Calculations on Co4Fe3 (No. 166) with PBEsol yield a density of states within about 0.2 eV of the Fermi level of 1.587 states/eV per atom.
Calculations on rock-salt ScN (No. 225) with PBEsol yield a density of states within about 0.2 eV of the Fermi level of 0.029 states/eV per atom, a shear modulus (Hill average) of 169.3 GPa, a Young's modulus (Hill average) of 402.6 GPa, an elastic constant C11 of 437.4 GPa, an elastic constant C12 of 105.0 GPa and an elastic constant C44 of 171.4 GPa.
With PBE, we obtain for NbRuSr2O6 (No. 12) a density of states within about 0.2 eV of the Fermi level of 0.315 states/eV per atom, a spin polarisation near the Fermi level of -82.25 % and a largest spin moment on one atom of 0.796 μB.
With r2SCAN, we obtain for NiSi2 (Fm-3m) (-3% uniaxial strain along [001], other dimensions held) a density of states within about 0.2 eV of the Fermi level of 0.260 states/eV per atom, a mean Fermi velocity of 6.478 10⁵ m/s, an energy relative to the unstrained cell of 8.285 meV/atom and a uniaxial stress, positive in tension of -6.970 GPa.
As measured, Fe3Ga (Fm-3m) has an ordered moment of 2.18 μB (for Fe, 298 K, site D). Calculations on L12 Fe3Ga (Pm-3m) with PW91 yield a density of states within about 0.2 eV of the Fermi level of 0.542 states/eV per atom, a mean Fermi velocity of 2.672 10⁵ m/s, a spin polarisation near the Fermi level of -1.71 % and a largest spin moment on one atom of 2.305 μB.
With PBEsol, we obtain for Ga2Fe3Mn3 (No. 38) (+3% equibiaxial strain in (010)) a density of states within about 0.2 eV of the Fermi level of 1.056 states/eV per atom, a spin polarisation near the Fermi level of 26.69 %, a largest spin moment on one atom of 1.918 μB, an energy relative to the unstrained cell of 21.10 meV/atom and a mean in-plane stress, positive in tension of 9.705 GPa.
With PBEsol, we obtain for Ti2SiGe (C2/m) (-1.2% biaxial strain in the (010) plane) a density of states within about 0.2 eV of the Fermi level of 0.503 states/eV per atom, an energy relative to the unstrained cell of 2.989 meV/atom and a mean in-plane stress, positive in tension of -2.623 GPa.
Calculations on CdAu2Ni2Ge (No. 187) (fixed Ni2Cu2CdGe cell) with PBE yield a density of states within about 0.2 eV of the Fermi level of 0.498 states/eV per atom.
With PBEsol, we obtain for ZrSrAs2 (No. 166) a density of states within about 0.2 eV of the Fermi level of 0.177 states/eV per atom and a mean Fermi velocity of 5.918 10⁵ m/s.
Calculations on PbLaLiP2 (No. 47) (uniaxial strain ∥ [100]: +1.5%, transverse dimensions constant) with PBE yield a density of states within about 0.2 eV of the Fermi level of 0.304 states/eV per atom, an energy relative to the unstrained cell of 1.660 meV/atom and a uniaxial stress, positive in tension of 1.605 GPa.
Calculations on PtFeSb (No. 189) (at 6 GPa) with vdW-DF yield a density of states within about 0.2 eV of the Fermi level of 1.110 states/eV per atom, a spin polarisation near the Fermi level of -56.19 % and a largest spin moment on one atom of 2.552 μB.
With LDA, we obtain for Cd2SeTe (No. 166) (+2.4% equibiaxial strain in (0001)) a density of states within about 0.2 eV of the Fermi level of 0.397 states/eV per atom and a mean Fermi velocity of 4.276 10⁵ m/s.
Calculations on MoTaTe4 (No. 187) (+2.4% equibiaxial strain in (0001)) with r2SCAN+rVV10 yield a density of states within about 0.2 eV of the Fermi level of 0.494 states/eV per atom.
With PBEsol+SOC, we obtain for C15 Pd2Sr (No. 227) (fixed SrRh2 cell) a density of states within about 0.2 eV of the Fermi level of 0.476 states/eV per atom.
Calculations on FeRuBi2O6 (No. 146) with RPBE yield a density of states within about 0.2 eV of the Fermi level of 0.752 states/eV per atom, a spin polarisation near the Fermi level of 30.87 % and a largest spin moment on one atom of 3.735 μB.
With LDA, we obtain for Sn2Ag5Zr (No. 25) (+2% equibiaxial strain in (100)) a density of states within about 0.2 eV of the Fermi level of 0.437 states/eV per atom, an energy relative to the unstrained cell of 7.853 meV/atom and a mean in-plane stress, positive in tension of 3.173 GPa.
Calculations on Fe3Co3Ni4 (P4mm) (+2% uniaxial strain along [001]) with PBE yield a density of states within about 0.2 eV of the Fermi level of 0.827 states/eV per atom, a spin polarisation near the Fermi level of -57.94 %, a largest spin moment on one atom of 2.653 μB, an energy relative to the unstrained cell of 2.766 meV/atom and a uniaxial stress, positive in tension of 3.870 GPa.
With TPSS, we obtain for 1T-PtSe2 a density of states within about 0.2 eV of the Fermi level of 0.236 states/eV per atom.
Calculations on GeAs2S2Te2 (I-4m2) (on the lattice of GeSb2S2Te2) with PBE (remark: doubtful) yield a density of states within about 0.2 eV of the Fermi level of 0.386 states/eV per atom.
With PBE, we obtain for MoWN2 (No. 51) (+2.4% equibiaxial strain in (010)) (remark: doubtful: the k-mesh, or the interpolation on it, may be too coarse) a density of states within about 0.2 eV of the Fermi level of 0.495 states/eV per atom.
Experiment gives unstrained Fe2O3 (α, corundum, R-3c) an ordered moment of 5 μB (for Fe, approximate, neutron diffraction). Calculations on Fe2O3 (No. 167) (+1.5% equibiaxial strain in (10-10)) with WC yield a density of states within about 0.2 eV of the Fermi level of 0.674 states/eV per atom, a spin polarisation near the Fermi level of -98.38 % and a largest spin moment on one atom of 0.909 μB.
With LDA, we obtain for CoPd5Si2Ge (No. 38) (ε_[100] = -2%, uniaxial) a density of states within about 0.2 eV of the Fermi level of 0.446 states/eV per atom.
Calculations on Mg2NF (No. 160) (fixed Co2NF cell) with PBEsol yield a density of states within about 0.2 eV of the Fermi level of 0.234 states/eV per atom and a mean Fermi velocity of 1.862 10⁵ m/s.
Calculations on NbTaN2 (No. 156) with PBEsol yield a density of states within about 0.2 eV of the Fermi level of 0.249 states/eV per atom and a mean Fermi velocity of 3.316 10⁵ m/s.
Calculations on Sn8AgPd (No. 21) with PBE yield a density of states within about 0.2 eV of the Fermi level of 0.448 states/eV per atom.
With PBEsol, we obtain for NiAs-type MoN (No. 194) (ε_[11-20] = +4.5%, uniaxial) a density of states within about 0.2 eV of the Fermi level of 0.485 states/eV per atom, a mean Fermi velocity of 6.654 10⁵ m/s, an energy relative to the unstrained cell of 28.17 meV/atom and a uniaxial stress, positive in tension of 20.20 GPa.
Calculations on Th3Si2 (No. 127) (+1% equibiaxial strain in (100)) with r2SCAN yield a density of states within about 0.2 eV of the Fermi level of 0.819 states/eV per atom, an energy relative to the unstrained cell of 2.943 meV/atom and a mean in-plane stress, positive in tension of 1.716 GPa.
Calculations on C15 Pd2Ca (No. 227) with LDA yield a density of states within about 0.2 eV of the Fermi level of 0.584 states/eV per atom.
Calculations on Ti4HfN5 (No. 87) ((100) biaxial strain, ε_∥ = -4.5%, ε_⊥ = 0) with WC yield a density of states within about 0.2 eV of the Fermi level of 0.392 states/eV per atom.
With SCAN, we obtain for PbTaS2 (No. 194) (-2.4% equibiaxial strain in (0001)) a density of states within about 0.2 eV of the Fermi level of 0.346 states/eV per atom.
Calculations on ZrZn4Sb2As2 (No. 123) ((001) biaxial strain, ε_∥ = +3%, ε_⊥ = 0) with r2SCAN yield a density of states within about 0.2 eV of the Fermi level of 0.264 states/eV per atom and a mean in-plane stress, positive in tension of 3.560 GPa.
Calculations on CrTiHf2N4 (No. 10) (+3% equibiaxial strain in (100)) with LDA yield a density of states within about 0.2 eV of the Fermi level of 0.437 states/eV per atom, a spin polarisation near the Fermi level of -14.72 % and a largest spin moment on one atom of 1.315 μB.